Task: estimate the harmonic transition-state theory on optB88-vdW//rev-vdW-DF2 result for the conversion of adsorbed CHCHCHCC and adsorbed oxygen into adsorbed CCHCHCC and adsorbed OH on Ru(10-11) (remark: the same calculation in rev-vdW-DF2 missed its lab check on barriers).
Answer: log₁₀(k_1/s⁻¹), forward step, per site with θ = 1 for each adsorbed reactant, T = 200 °C 1.3, log₁₀(k_1/s⁻¹), forward step, per site with θ = 1 for each adsorbed reactant, T = 300 °C 3.4, log₁₀(k_1/s⁻¹), forward step, per site with θ = 1 for each adsorbed reactant, T = 400 °C 4.8 and log10 of the reverse reaction rate per site in s⁻¹ at unit coverages and 300 °C 5.2

Q: What does harmonic transition-state theory on optB88-vdW//rev-vdW-DF2 give for the dissociation of MoF6* into MoF5* and F* on the Si-terminated (112) surface of tetragonal MoSi2 precovered with 9.7 F atoms/nm² (1.24 nm² of surface per periodic cell) (remark: the same calculation in rev-vdW-DF2 missed its lab check on clean surfaces' barriers; the surface itself rearranges; the layer rearranges into a higher form than its reference, and a lower one may exist; an adsorbed state may be short-lived; the barrier may be too high, as the path starts above the reactants' lowest state; may include a further rebuilding of the surface)?
A: The log10 of the forward rate constant in s⁻¹ at 200 °C is 9.7, the log10 of the forward rate constant in s⁻¹ at 300 °C is 10.2 and the log10 of the forward rate constant in s⁻¹ at 400 °C is 10.6.

Q: What does harmonic transition-state theory on RPBE//rev-vdW-DF2 give for SiHF3* dissociation to SiF3* + H* at the (110) surface of molybdenum (remark: it probably has a faster way to split; no saddle, as the path falls straight to the products; the reactant is unbound in this method, so this means little)?
A: The log10 of the forward rate constant in s⁻¹ at 200 °C is 12.5, the log10 of the forward rate constant in s⁻¹ at 300 °C is 12.5 and the log10 of the forward rate constant in s⁻¹ at 400 °C is 12.4.

Task: estimate the harmonic transition-state theory on rev-vdW-DF2 result for CHOH(ads) → COH(ads) + H(ads) on NiAl(110) with mixed Al/Ni termination (remark: this method missed its lab check on barriers).
Answer: log10 of the forward rate constant in s⁻¹ at 200 °C 7.0, log10 of the forward rate constant in s⁻¹ at 300 °C 8.2, log10 of the forward rate constant in s⁻¹ at 400 °C 9.1 and log10 of the reverse reaction rate per site in s⁻¹ at unit coverages and 300 °C 6.3

Q: What does harmonic transition-state theory on rev-vdW-DF2 give for SiO_ads → O_ads + Si_ads on CoAl(110), Al/Co-terminated (remark: this method missed its lab check on barriers)?
A: The log10 of the forward rate constant in s⁻¹ at 200 °C is 8.7, the log10 of the forward rate constant in s⁻¹ at 300 °C is 9.4, the log10 of the forward rate constant in s⁻¹ at 400 °C is 9.9, the log10 of the reverse reaction rate per site in s⁻¹ at unit coverages and 300 °C is 9.3 and the log₁₀ of the surface reaction probability per collision from the gas phase at 300 °C is 0.0.

Task: estimate the harmonic transition-state theory on optB88-vdW//rev-vdW-DF2 result for the splitting of surface-bound Mo(NH3)F5 into surface-bound Mo(NH3)F4 and one fluorine adatom on the (001) face of beta-Mo2N terminated by molybdenum and nitrogen (remark: the same calculation in rev-vdW-DF2 missed its lab check on barriers).
Answer: log10 of the forward rate constant in s⁻¹ at 200 °C 11.3, log10 of the forward rate constant in s⁻¹ at 300 °C 11.7, log10 of the forward rate constant in s⁻¹ at 400 °C 11.9 and log10 of the reverse reaction rate per site in s⁻¹ at unit coverages and 300 °C -5.5

Q: What does harmonic transition-state theory on RPBE//rev-vdW-DF2 give for the reaction Ti(N(CH3)2)3(Cp)* → Ti(N(CH3)2)3* + (Cp)* on Si-terminated C54-TiSi2(111) (remark: a much lower path may exist; DFT didn't follow the whole path; the reactant is unbound in this method, so this means little)?
A: The log10 of the forward rate constant in s⁻¹ at 200 °C is 0.4, the log10 of the forward rate constant in s⁻¹ at 300 °C is 2.7 and the log10 of the forward rate constant in s⁻¹ at 400 °C is 4.4.

Q: What does harmonic transition-state theory on optB88-vdW//rev-vdW-DF2 give for the decomposition SiHCl2* → SiCl2* + H* over MnP-structured RhSi (011), Si termination, axes b < a < c (remark: the same calculation in rev-vdW-DF2 missed its lab check on barriers)?
A: The log10 of the forward rate constant in s⁻¹ at 200 °C is 10.0, the log10 of the forward rate constant in s⁻¹ at 300 °C is 10.6, the log10 of the forward rate constant in s⁻¹ at 400 °C is 11.0 and the log10 of the reverse reaction rate per site in s⁻¹ at unit coverages and 300 °C is 8.6.

Task: estimate the harmonic transition-state theory on optB88-vdW//rev-vdW-DF2 result for breakdown of CH2NC already adsorbed on Ni/Si-terminated NiSi(111) into CH2* and CN* (remark: the same calculation in rev-vdW-DF2 missed its lab check on barriers; the surface itself rearranges).
Answer: log10 of the forward rate constant in s⁻¹ at 200 °C -0.7, log10 of the forward rate constant in s⁻¹ at 300 °C 1.9, log10 of the forward rate constant in s⁻¹ at 400 °C 3.7 and log10 of the reverse reaction rate per site in s⁻¹ at unit coverages and 300 °C -2.7

Task: estimate the harmonic transition-state theory on RPBE//rev-vdW-DF2 result for the reaction of adsorbed Rh(CH2CHCHCH2) with adsorbed O to give adsorbed Rh and adsorbed CH2CHCHCH2O on the (211) surface of rhodium (remark: the saddle is only one stage's, and another may be higher; DFT didn't follow the whole path).
Answer: log₁₀(k_1/s⁻¹), forward step, per site with θ = 1 for each adsorbed reactant, T = 200 °C -9.5, log₁₀(k_1/s⁻¹), forward step, per site with θ = 1 for each adsorbed reactant, T = 300 °C -5.6, log₁₀(k_1/s⁻¹), forward step, per site with θ = 1 for each adsorbed reactant, T = 400 °C -2.9 and log10 of the reverse reaction rate per site in s⁻¹ at unit coverages and 300 °C 2.8

Task: estimate the harmonic transition-state theory on optB88-vdW//rev-vdW-DF2 result for the dissociation of Al(CH3CH(CH2)CH3)3F* into Al(CH3CH(CH2)CH3)3* and F* on Al/Ir-terminated IrAl(110) (remark: the same calculation in rev-vdW-DF2 missed its lab check on barriers; a bond is so stretched that an adsorbate may be little more than its pieces; the barrier may be far too high, as the path may not begin at the reactant's lowest pose).
Answer: log10 of the forward rate constant in s⁻¹ at 200 °C 1.2, log10 of the forward rate constant in s⁻¹ at 300 °C 3.2 and log10 of the forward rate constant in s⁻¹ at 400 °C 4.6

Task: estimate the harmonic transition-state theory on RPBE//rev-vdW-DF2 result for the reaction cyclo[CH2CH2CH2CH2CH2CH2]* → cyclo[CH2CH2CH2CH2CH2CH]* + H* on Al-terminated γ-TiAl(110) (remark: the reactant is unbound in this method, so this means little).
Answer: log10 of the forward rate constant in s⁻¹ at 200 °C -4.7, log10 of the forward rate constant in s⁻¹ at 300 °C -1.7 and log10 of the forward rate constant in s⁻¹ at 400 °C 0.3

Task: estimate the harmonic transition-state theory on optB88-vdW//rev-vdW-DF2 result for the reaction Ti(N(CH3)2)2(NH2)* → Ti(N(CH3)2)2* + NH2* on N/Ti-terminated TiN(100) (remark: the same calculation in rev-vdW-DF2 missed its lab check on barriers).
Answer: log10 of the forward rate constant in s⁻¹ at 200 °C -2.5, log10 of the forward rate constant in s⁻¹ at 300 °C 0.0, log10 of the forward rate constant in s⁻¹ at 400 °C 1.8 and log10 of the reverse reaction rate per site in s⁻¹ at unit coverages and 300 °C 8.4

Task: estimate the harmonic transition-state theory on optB88-vdW//rev-vdW-DF2 result for the reaction Al(CH3CH(CH2)CH3)Cl* → AlCl* + CH3CH(CH2)CH3* on Al-terminated θ-CuAl2(001) (remark: the same calculation in rev-vdW-DF2 missed its lab check on barriers).
Answer: log10 of the forward rate constant in s⁻¹ at 200 °C 6.4, log10 of the forward rate constant in s⁻¹ at 300 °C 7.5, log10 of the forward rate constant in s⁻¹ at 400 °C 8.3 and log10 of the reverse reaction rate per site in s⁻¹ at unit coverages and 300 °C 10.8

Q: What does harmonic transition-state theory on RPBE//rev-vdW-DF2 give for the reaction Ta(NH2)F3* → Ta(HF)(NH)F2* on N-terminated ε-TaN(10-11)?
A: The log10 of the forward rate constant in s⁻¹ at 200 °C is -3.9, the log10 of the forward rate constant in s⁻¹ at 300 °C is -0.7, the log10 of the forward rate constant in s⁻¹ at 400 °C is 1.6 and the log10(k_rev/s⁻¹) at 300 °C is 9.1.

Task: estimate the harmonic transition-state theory on r2SCAN+rVV10//rev-vdW-DF2 result for the reaction CH2CC(O)CHCCC* + O* → CHCC(O)CHCCC* + OH* on Ir(211) (remark: the same calculation in rev-vdW-DF2 missed its lab check on barriers; a much lower path may exist).
Answer: log₁₀(k_1/s⁻¹), forward step, per site with θ = 1 for each adsorbed reactant, T = 200 °C -9.1, log₁₀(k_1/s⁻¹), forward step, per site with θ = 1 for each adsorbed reactant, T = 300 °C -5.4, log₁₀(k_1/s⁻¹), forward step, per site with θ = 1 for each adsorbed reactant, T = 400 °C -2.7 and log10 of the reverse reaction rate per site in s⁻¹ at unit coverages and 300 °C -5.0

Q: What does harmonic transition-state theory on optB88-vdW//rev-vdW-DF2 give for the elementary step SiH3I* + * → SiH2I* + H* on CoSi2(111) with Si termination (remark: the same calculation in rev-vdW-DF2 missed its lab check on barriers; the saddle is mainly another motion than the bond's breaking)?
A: The log10 of the forward rate constant in s⁻¹ at 200 °C is 8.7, the log10 of the forward rate constant in s⁻¹ at 300 °C is 9.4, the log10 of the forward rate constant in s⁻¹ at 400 °C is 9.8, the log10 of the reverse reaction rate per site in s⁻¹ at unit coverages and 300 °C is 1.9 and the log₁₀ of the surface reaction probability per collision from the gas phase at 300 °C is -2.5.

Task: estimate the harmonic transition-state theory on RPBE//rev-vdW-DF2 result for the reaction Al(C2H5)2F* → Al(C2H5)F* + C2H5* on Al-terminated Al3Ta(110).
Answer: log10 of the forward rate constant in s⁻¹ at 200 °C 12.5, log10 of the forward rate constant in s⁻¹ at 300 °C 12.5, log10 of the forward rate constant in s⁻¹ at 400 °C 12.6, log10 of the reverse reaction rate per site in s⁻¹ at unit coverages and 300 °C 11.9 and log₁₀ of the surface reaction probability per collision from the gas phase at 300 °C -0.8

Task: estimate the harmonic transition-state theory on RPBE//rev-vdW-DF2 result for C2H4* dissociation to 2 CH2* on the Si termination of NbSi2(10-12).
Answer: log10 of the forward rate constant in s⁻¹ at 200 °C 2.2, log10 of the forward rate constant in s⁻¹ at 300 °C 4.2, log10 of the forward rate constant in s⁻¹ at 400 °C 5.5, log10 of the reverse reaction rate per site in s⁻¹ at unit coverages and 300 °C 2.2 and log₁₀ of the surface reaction probability per collision from the gas phase at 300 °C -9.2

Task: estimate the harmonic transition-state theory on r2SCAN+rVV10//rev-vdW-DF2 result for the reaction CH3CH* → CH3* + CH* on Si-terminated IrSi(011) (axes b < a < c) (remark: the same calculation in rev-vdW-DF2 missed its lab check on barriers).
Answer: log10 of the forward rate constant in s⁻¹ at 200 °C -8.3, log10 of the forward rate constant in s⁻¹ at 300 °C -4.4, log10 of the forward rate constant in s⁻¹ at 400 °C -1.7 and log10 of the reverse reaction rate per site in s⁻¹ at unit coverages and 300 °C -2.5

Task: estimate the harmonic transition-state theory on optB88-vdW//rev-vdW-DF2 result for the reaction Rh(acac)3* + H* → Rh(acac)2* + Hacac* on Al/Rh-terminated RhAl(110) (Hacac: acetylacetone (enol), acac: acetylacetonate) (remark: the same calculation in rev-vdW-DF2 missed its lab check on barriers; a lower path, on which other bonds change too, may exist; only an estimate, as no saddle converged).
Answer: log₁₀(k_1/s⁻¹), forward step, per site with θ = 1 for each adsorbed reactant, T = 200 °C 6.3, log₁₀(k_1/s⁻¹), forward step, per site with θ = 1 for each adsorbed reactant, T = 300 °C 7.6, log₁₀(k_1/s⁻¹), forward step, per site with θ = 1 for each adsorbed reactant, T = 400 °C 8.5 and log10 of the reverse reaction rate per site in s⁻¹ at unit coverages and 300 °C -3.3